Simulation summary

r2SCAN run on monoclinic PtTaS4 (#10), at 0.5 GPa finished: electronic DOS in a window of about ±0.2 eV centered on the Fermi energy = 0.530 states/eV per atom